r2SCAN gives orthorhombic AlAsGa<sub>2</sub>N<sub>2</sub> (Imm2, #44) a DOS within ~0.2 eV of E<sub>F</sub> of 0.073 states/eV per atom.

PBEsol gives tetragonal Ir<sub>5</sub>Pd (P4/mmm, #123) a DOS within ~0.2 eV of E<sub>F</sub> of 1.058 states/eV per atom.

r2SCAN predicts that cubic Al<sub>4</sub>PtRh<sub>3</sub> (Im-3m, #229) (at the lattice parameters of PtNi<sub>3</sub>Al<sub>4</sub>) has a DOS within ~0.2 eV of E<sub>F</sub> of 0.463 states/eV per atom, an elastic stiffness constant C<sub>11</sub> of 259.2 GPa, an elastic stiffness constant C<sub>12</sub> of 313.3 GPa and an elastic stiffness constant C<sub>44</sub> of 151.6 GPa.

r2SCAN predicts that monoclinic AlCoFe<sub>2</sub>Sc<sub>2</sub> (C2/m, #12) ((100) biaxial strain, ε = +1%) has a DOS within ~0.2 eV of E<sub>F</sub> of 0.619 states/eV per atom, a spin polarisation of the electronic states near the Fermi level of -7.27 % and a maximum local spin moment of 2.215 μB.

PBEsol gives trigonal PtS<sub>4</sub>W (P-3m1, #164) a DOS within ~0.2 eV of E<sub>F</sub> of 0.193 states/eV per atom.

r2SCAN predicts that tetragonal BiO<sub>6</sub>ScTi<sub>2</sub> (I4mm, #107) has a DOS within ~0.2 eV of E<sub>F</sub> of 0.175 states/eV per atom, a spin polarisation of the electronic states near the Fermi level of 80.61 % and a maximum local spin moment of 0.777 μB.

r2SCAN gives tetragonal CdPt<sub>2</sub>Sc (P4/mmm, #123) (external pressure of 5 GPa) a DOS within ~0.2 eV of E<sub>F</sub> of 0.257 states/eV per atom and an average Fermi velocity of 8.299 10⁵ m/s.

WC predicts that trigonal AsO<sub>2</sub>Ti<sub>3</sub> (P-3m1, #164) has a DOS within ~0.2 eV of E<sub>F</sub> of 0.817 states/eV per atom.

r2SCAN predicts that monoclinic C<sub>4</sub>Nb<sub>2</sub>Ti<sub>3</sub> (C2/m, #12) has a DOS within ~0.2 eV of E<sub>F</sub> of 0.335 states/eV per atom.

MS1 gives orthorhombic B<sub>4</sub>Ta<sub>3</sub>Ti (Pmm2, #25) ([001] axis strained uniaxially by +2.4%) a DOS within ~0.2 eV of E<sub>F</sub> of 0.242 states/eV per atom.

SG4 predicts that monoclinic Se<sub>4</sub>Sn<sub>2</sub>Te<sub>2</sub>Ti (C2/m, #12) has a DOS within ~0.2 eV of E<sub>F</sub> of 0.568 states/eV per atom.

r2SCAN predicts that orthorhombic CdNi<sub>5</sub> (Cmmm, #65) has a DOS within ~0.2 eV of E<sub>F</sub> of 1.049 states/eV per atom, a spin polarisation of the electronic states near the Fermi level of -65.73 % and a maximum local spin moment of 0.674 μB.

r2SCAN predicts that orthorhombic CuOSc<sub>3</sub> (Cmcm, #63) ([100] axis strained uniaxially by +2%) has a DOS within ~0.2 eV of E<sub>F</sub> of 0.858 states/eV per atom, a strain energy E<sub>s</sub> of 2.894 meV per atom and a uniaxial stress (tension positive) of 2.917 GPa.

BLYP gives rhombohedral C<sub>2</sub>N<sub>2</sub>TaTi<sub>3</sub> (R-3m, #166) a DOS within ~0.2 eV of E<sub>F</sub> of 0.372 states/eV per atom.

PBEsol predicts that hexagonal MgSe<sub>2</sub>Sn (P-6m2, #187) (at the lattice parameters of MgZnSe<sub>2</sub>) has a DOS within ~0.2 eV of E<sub>F</sub> of 0.079 states/eV per atom, an elastic stiffness constant C<sub>11</sub> of 126.5 GPa, an elastic stiffness constant C<sub>12</sub> of 182.1 GPa, an elastic stiffness constant C<sub>13</sub> of 35.80 GPa, an elastic stiffness constant C<sub>33</sub> of 159.5 GPa and an elastic stiffness constant C<sub>44</sub> of 10.92 GPa.

rMS-RPBEl predicts that trigonal IrMo<sub>2</sub>O<sub>6</sub> (P-3m1, #164) (remark: not the ground state) has a DOS within ~0.2 eV of E<sub>F</sub> of 0.169 states/eV per atom, a spin polarisation of the electronic states near the Fermi level of -17.51 % and a maximum local spin moment of 1.786 μB.

PBEsol predicts that NbPtPb (P-62m) has a DOS within ~0.2 eV of E<sub>F</sub> of 1.001 states/eV per atom.

r2SCAN predicts that tetragonal Dy<sub>2</sub>Ge<sub>2</sub>La<sub>2</sub>O (I4/mmm, #139) has a DOS within ~0.2 eV of E<sub>F</sub> of 1.124 states/eV per atom, a spin polarisation of the electronic states near the Fermi level of -45.98 % and a maximum local spin moment of 4.603 μB.

LDA gives tetragonal CdCo<sub>4</sub>Pt<sub>5</sub> (P4/mmm, #123) (at the lattice parameters of Co<sub>4</sub>Pt<sub>5</sub>Zn) a DOS within ~0.2 eV of E<sub>F</sub> of 1.042 states/eV per atom, a spin polarisation of the electronic states near the Fermi level of -47.40 %, a maximum local spin moment of 1.737 μB and an orbital part of the moment on the most strongly magnetic element of 0.074 μB.

AM05 gives orthorhombic AgAl<sub>6</sub>CoRu<sub>2</sub> (Amm2, #38) (external pressure of 20 GPa) a DOS within ~0.2 eV of E<sub>F</sub> of 0.344 states/eV per atom.

HISS gives orthorhombic CCa<sub>3</sub> (Cmme, #67) a DOS within ~0.2 eV of E<sub>F</sub> of 0.597 states/eV per atom.

r2SCAN gives orthorhombic Ge<sub>2</sub>IrY (Cmcm, #63) (external pressure of 9 GPa) a DOS within ~0.2 eV of E<sub>F</sub> of 0.375 states/eV per atom.

PBEsol gives trigonal Cs<sub>2</sub>I<sub>6</sub>NaV (P-3m1, #164) (+3% shear, axes [1-100] and [0001]) (remark: doubtful: the average over energy may be far from the value at the Fermi level itself, and can even change the other way) a DOS within ~0.2 eV of E<sub>F</sub> of 0.705 states/eV per atom.

r2SCAN gives NbMo2CrN2 (P4mm) (+2% biaxial strain in the (001) plane) (remark: doubtful) a DOS within ~0.2 eV of E<sub>F</sub> of 0.473 states/eV per atom, a spin polarisation of the electronic states near the Fermi level of 13.74 %, a maximum local spin moment of 2.899 μB, a strain energy E<sub>s</sub> of 12.55 meV per atom and an average in-plane stress (σ<sub>xx</sub> + σ<sub>yy</sub>)/2 (tensile > 0) of 8.304 GPa.

PBEsol gives tetragonal AgCuSn (I4/mmm, #139) a DOS within ~0.2 eV of E<sub>F</sub> of 0.321 states/eV per atom.

LDA predicts that trigonal In<sub>2</sub>O<sub>5</sub>Sn<sub>2</sub> (P-3m1, #164) (at the lattice parameters of In<sub>2</sub>Zn<sub>2</sub>O<sub>5</sub>) has a DOS within ~0.2 eV of E<sub>F</sub> of 0.081 states/eV per atom.

SCAN gives trigonal BaPd<sub>2</sub>Sb<sub>2</sub>Zr (P-3m1, #164) ((0001) biaxial strain, ε = -1.5%) a DOS within ~0.2 eV of E<sub>F</sub> of 0.456 states/eV per atom.

PBEsol gives orthorhombic Hf<sub>3</sub>O<sub>2</sub>Sb<sub>4</sub>Zr (Amm2, #38) a DOS within ~0.2 eV of E<sub>F</sub> of 0.187 states/eV per atom.

r2SCAN gives rhombohedral Al<sub>5</sub>Co<sub>2</sub>Ni<sub>2</sub>Ru (R3m, #160) a DOS within ~0.2 eV of E<sub>F</sub> of 0.239 states/eV per atom, a spin polarisation of the electronic states near the Fermi level of 22.24 % and a maximum local spin moment of 1.123 μB.

HSE06 predicts that orthorhombic Cr<sub>2</sub>U (Imma, #74) has a DOS within ~0.2 eV of E<sub>F</sub> of 0.996 states/eV per atom.

r2SCAN+rVV10 predicts that AlB2 (P6/mmm) (+3% uniaxial strain along [11-20], other dimensions held) has a DOS within ~0.2 eV of E<sub>F</sub> of 0.115 states/eV per atom, a strain energy E<sub>s</sub> of 14.01 meV per atom and a uniaxial stress (tension positive) of 17.01 GPa.

r2SCAN predicts that tetragonal SiTaV (I4/mmm, #139) has a DOS within ~0.2 eV of E<sub>F</sub> of 0.764 states/eV per atom.